Calculated properties

Within r2SCAN on HSE06 geometries, Hf-site Lu next to the O vacancy in monoclinic hafnia (0 charge state, spin-1/2, at the O site with 3 Hf neighbors at an average distance of 2.08 Å, near-C1 symmetry) is found to have a net spin on all the Hf atoms of 0.52 electrons, a net spin on all the Lu atoms of 0.15 electrons and a net spin on all the O atoms of 0.33 electrons.

In-site Mo next to the In vacancy in bixbyite indium(III) oxide (charge +1, spin 1/2, on the In site with 6 O at a mean 2.18 Å and the In site with 6 O at a mean 2.19 Å, about C1 symmetry, nucleus: O with 3 In at 2.16 to 2.30 Å, with the most spin) was studied in HSE06 (remark: this charge is never the stable one), where its principal ¹⁷O hyperfine value (smallest in size) equals 83.9 MHz, its principal ¹⁷O hyperfine value (middle in size) equals 84.5 MHz, its principal ¹⁷O hyperfine value (largest in size) equals -302 MHz and its core-polarization part of the isotropic ¹⁷O hyperfine coupling equals 111 MHz.

Within LC-ωPBE-D3(BJ)/SMD//B3LYP-D4 with no outer waters, the aqueous conversion of [Co(C10H8N2)(H2O)4]²⁺ (octahedral, quartet, ligand bound by 2 ring N) to [Co(C10H8N2)(H2O)3]²⁺ (trigonal bipyramidal, quartet, ligand bound by 2 ring N) (balanced by liquid water; ligand, in any protonation state: 2,2′-bipyridine) (remark: not checked against measurements) is found to have a standard Gibbs energy change at 25 °C of 6.2 kJ/mol.

Within LAK on r2SCAN geometries, an O atom (bonded to 2 Ga and 1 Zn; 3.37 Å from the defect) at interstitial H (charge +1; as a hydroxyl; nearest metals Zn at 2.3 Å, In at 2.6 Å, Ga at 2.8 Å, Zn at 2.9 Å and Ga at 2.9 Å) in amorphous oxide with a metal composition of In:Ga:Zn = 1:3:2 (remark: such values missed their lab check; a learned potential made the glass; includes a lasting rearrangement of the glass) is found to have a quadrupole coupling C_Q of ¹⁷O of -5.07 MHz.

Within ωB97M-V/C-PCM//B3LYP-D4, HF/H3PO4 attack on the Si–N bond of Si(OSiH3)(NH2)2–NHSiH3 (SiON cluster model) in water (associative route in 1 M pre-associated etchant with 3 extra explicit solvent waters) (remark: this method missed its lab check) is found to have a Gibbs energy of the first transition state relative to the separated reactants (Si-F forms, 25 °C) of 12.1 kJ/mol, a Gibbs energy of the first intermediate relative to the separated reactants (adduct, 25 °C) of -37.4 kJ/mol, a Gibbs energy of the second intermediate relative to the separated reactants (adduct, 25 °C) of -62.6 kJ/mol, a Gibbs energy of the third transition state relative to the separated reactants (Si-O forms, 25 °C) of -24.2 kJ/mol, a Gibbs energy of the third intermediate relative to the separated reactants (adduct, 25 °C) of -53.0 kJ/mol and a Gibbs energy of the fourth transition state relative to the separated reactants (2 H transfers, 25 °C) of -42.4 kJ/mol.

The band of the Ru-W stretch of W bonded to four F and three Ru (mixed with the Ru-F stretch of F bonded to Ru and W; one mode per cell) at the reacting site after the step WF5* → WF4* + F* (earlier: WF6 dissociates at its bond to F) on clean Ru(0001) (in-plane cell area of 1.0 nm²) was studied in PBEsol (remark: the product may have lower forms), where its mean length of the stretching bonds equals 2.317 Å.

An N atom (bonded to 2 C and Si, and to W of the surface; one of 3 alike) of intact adsorbed SiH(NMe2)3 on clean W(110) (adsorbed at a surface density of 0.88 × 10¹⁴ per cm²) was studied in r2SCAN on r2SCAN+rVV10 geometries (remark: at best metastable, as a reacted form is lower), where its Bader charge of N (ground state) equals -1.47 e, its Bader charge of N (with the core hole, counting its charge) equals -1.32 e and its adsorbate's gain of Bader electrons with the core hole (which overstates the charge transfer) equals 0.64.

Within PBEsol at r2SCAN's lattice, Al-site C next to Al-site Mg in alpha-aluminum oxide (charge state +3, C1 symmetry) (remark: the ground state's spin is unsure) is found to have a mean distance from C to 3 O neighbours (for the defect's C) of 1.299 Å.

Within binary-encounter-Bethe (BEB) theory on G0W0 levels//ωB97X-D3(BJ), gaseous ScCl2(OSiMe3) (name: dichloro(trimethylsiloxo)scandium) (remark: not checked against measurements) is found to have a total electron-impact ionization cross section at 12 eV of 0.366 Å², a total electron-impact ionization cross section at 15 eV of 3.28 Å², a total electron-impact ionization cross section at 20 eV of 9.29 Å², a total electron-impact ionization cross section at 30 eV of 17.2 Å², a total electron-impact ionization cross section at 50 eV of 23.4 Å² and a total electron-impact ionization cross section at 70 eV of 24.6 Å².

Within DD-PBE0 on HSE06 geometries, O-site Cl next to Zr-site Mg in monoclinic zirconium dioxide (charge 0, spin 1/2, on the O site with 3 Zr at a mean 2.09 Å, about C1 symmetry, nucleus: Zr with 6 O at 2.05 to 2.25 Å and 1 Cl at 2.67 Å, 5.1 Å from the atom with the most spin) (remark: this charge is never the stable one; the isotropic part lacks core polarization) is found to have an axial ⁹¹Zr hyperfine coupling b (A∥ = a + 2b) of -1.80 MHz.

PF3/Mo5Si3(110) (Si-terminated) was studied in optB88-vdW//rev-vdW-DF2 (remark: the same calculation in rev-vdW-DF2 missed its lab check), where its adsorption energy (negative if bound) equals -1.23 eV and its formation energy (against HF(g), PH3(g) and H2(g)) equals -2.77 eV.

One Cl2 molecule in amorphous-phase GeSe2 (deepest energy well in a single cell, centered 3.47 Å from the closest atom of the undisturbed matrix, with a closest contact of 2.85 Å between Cl and Se) was studied in rev-vdW-DF2 on r2SCAN+rVV10 geometries (remark: not checked against measurements; a learned potential made the glass; for the intact gas, which may also react with the glass), where its solution energy (from the free gas, negative if bound) equals -0.66 eV.

Hf–O bond rupture upon HF2⁻ attack on the Hf-silicate model compound HfF3-OSi(OH)3 in aqueous media (1 M etchant, 3 extra explicit solvent waters, competing path to the lowest found, bond from metal to incoming group forms first) was studied in ωB97M-V/SMD//B3LYP-D4 (remark: this method missed its lab check; the metal has fewer neighbors than in many solids, so may react far more easily than its film; the metal may hold too few waters; ωB97M-V's barriers on metals are below measured ones; forms with a further bridge, which can be much lower, were left out), where its Gibbs energy barrier at 25 °C (largest rise from the reactants or any minimum reached first) equals 38.1 kJ/mol.

Within LC-ωPBE-D3(BJ)/SMD//B3LYP-D4 with no outer waters, the ligand substitution [Zr(OH)2(H2O)6]²⁺ + C3H4O4 ⇄ [Zr(C3H3O4)(OH)(H2O)4]²⁺ + 3 H2O in aqueous medium (ligand, in any protonation state: malonate) (remark: not checked against measurements, and ωB97M-V/SMD's mean absolute error on binding constants is 9.3 log units) is found to have a log10 of the equilibrium constant at 25 °C of 7.3.

Within r2SCAN, an In atom (bonded to 5 O; 3.11 Å from the defect) at interstitial H (charge -1; as a hydroxyl; nearest metals Ga at 2.5 Å, In at 2.6 Å, Zn at 2.6 Å, Zn at 3.0 Å and In at 3.1 Å) in amorphous oxide with a metal composition of In:Ga:Zn = 3:2:1 (remark: not checked against measurements; a learned potential made the glass; it may ionize in a larger cell; metals trap two of the electrons, and in HSE06 such forms are almost never as stable as charge +1; includes a lasting rearrangement of the glass; without the cell's charged background, about 0.2 eV higher per unit of positive charge; with the core hole its sign may differ) is found to have an initial-state In 1s binding-energy shift (relative to its element's mean in the defect-free film) of -0.04 eV and an initial-state In 1s binding-energy shift (relative to the same atom without the defect) of 0.01 eV.

Within r2SCAN on PBEsol geometries, randomly distributed B_Si substitutional defects in cobalt monosilicide (CoSi) [P2_13] (starting from ferromagnetic order, with defects on 12% of silicon positions, or 6.2 out of 100 sites in the crystal) (remark: this functional tends to overestimate metals' moments) is found to have a density of states at the Fermi level of 0.28 states/(eV atom).

Within r2SCAN, Ta-site Pt in ditantalum nitride (Ta2N) [P-31m] (remark: not checked against measurements) is found to have a solution energy (against bulk Pt and bulk Ta) of 2.45 eV.

Within HSE06 on r2SCAN geometries, a Zn atom (bonded to 4 O; 3.52 Å from the defect) at interstitial H (charge -1; as H on metal; nearest metals Zn at 1.7 Å, In at 1.8 Å, In at 2.8 Å, In at 2.8 Å and Ga at 3.4 Å) in amorphous oxide with a metal composition of In:Ga:Zn = 3:1:2 (remark: such values missed their lab check; a learned potential made the glass; usually not the lowest form at this charge) is found to have a quadrupole coupling C_Q of ⁶⁷Zn of -17.9 MHz.

Within r2SCAN-D4/SMD//B3LYP-D4, In–O bond rupture upon HF2⁻ attack on the In-silicate model compound In(OH)2(H2O)-OSi(OH)3 in aqueous media (extra explicit waters: 3, etchant: 1 M, path: new group binds to the metal first) (remark: this method missed its lab check; includes the metal's uptake of water; the metal may hold too few waters; forms with a further bridge, which can be much lower, were left out) is found to have a Gibbs energy of the third intermediate relative to the separated reactants (with the bond whole and a new group other than water on the metal, 25 °C) of -69.2 kJ/mol, a Gibbs energy of the fourth transition state relative to the separated reactants (In-O breaks, 25 °C) of -48.7 kJ/mol and a Gibbs energy of the product complex relative to the separated reactants (25 °C) of -72.5 kJ/mol.

Within HSE06-D3(BJ) on r2SCAN+rVV10 geometries, one C atom on free-standing monolayer h-BN with a divacancy (permeation TS) (remark: the top is a crossing of two spin states, not a saddle) is found to have a calculated gap between the filled and empty levels at Γ (in a periodic sheet of 70 atoms) of 1.70 eV.

Within PBEsol on r2SCAN geometries, Co migration by the vacancy mechanism in RhAl [Pm-3m] (on Al's site, paired with a vacancy of Al) (remark: the same calculation in r2SCAN missed its lab check) is found to have an activation energy of diffusion at a fixed vacancy concentration of 2.77 eV.

Antisite P on the In sublattice next to In-site Sn in indium phosphide (InP) (lowest-energy structure taken separately for each charge) was studied in HSE06 (remark: the pair may not be bound), where its transition level above the valence band top at a hydrostatic volume change of -1.5% (+3/+2) equals 0.536 eV, its transition level above the valence band top at a hydrostatic volume change of +1.5% (+3/+2) equals 0.523 eV, its transition level above the valence band top at -2% biaxial strain in the (001) plane in the most favourable orientation (+3/+2) equals 0.453 eV, its transition level above the valence band top at +2% biaxial strain in the (001) plane in the most favourable orientation (+3/+2) equals 0.368 eV, its transition level above the valence band top at -1% strain under uniaxial stress along [110] in the most favourable orientation (+3/+2) equals 0.454 eV and its transition level above the valence band top at +1% strain under uniaxial stress along [110] in the most favourable orientation (+3/+2) equals 0.450 eV.

Within RPBE on rescaled rev-vdW-DF2 geometries, Ag in place of one Ti atom in the top plane of the Si/Ti-terminated C54-TiSi2(131) surface (axes a < b < c) (remark: the same calculation in rev-vdW-DF2 missed its lab check on pure metals) is found to have a substitution energy (Ag taken from solid Ag, Ti returned to solid Ti) of 1.00 eV and a segregation energy (from the like site 4.6 Å deep, negative if this site is favored) of -1.97 eV.

GaAs (F-43m) at a substitutional Y doping level of 6.9×10²⁰ cm⁻³ (Ga-site dopant fraction x = 3.12%) (periodically repeated neutral dopants, lattice constants fixed at the undoped r2SCAN values, no SOC) was studied in LAK on r2SCAN geometries (remark: the same calculation in HSE06 missed its lab check), where its calculated change in the band gap on doping (between the host-like band edges) equals 0.068 eV.